First-principles data

According to r²SCAN+rVV10, a gain peak (mostly the O-C stretch of CH2 bonded to C and O) in the infrared difference spectrum (after less before, reacting groups only, field normal to the surface, 20 cm-1 line width) of the step O-H* + SiMe3(OEt) → O-SiMe2(OEt)* + CH4 on a-SiO2 terminated by OH at an areal density of 4.1 nm⁻² (1.5 nm² cell) (remark: such values missed their lab check in r2SCAN+rVV10; one small patch, and a learned potential made the glass; the product may have lower forms) has a harmonic frequency of 1043 cm⁻¹.